Simulation summary

r2SCAN meta-GGA predicts that an O atom (bonded to 2 In and 1 Ga; 2.84 Å from the defect) at interstitial H (charge -1; as H on metal; nearest metals In at 1.9 Å, In at 2.0 Å, In at 3.6 Å, In at 3.7 Å and In at 3.7 Å) in reduced-density amorphous InGaZnO4 (ρ = 5.53 g cm⁻³) (remark: such values missed their lab check; a learned potential made the glass; usually not the lowest form at this charge) has a ¹⁷O quadrupolar coupling constant C_Q of 4.89 MHz and an asymmetry parameter of the nuclear quadrupole interaction of 0.28.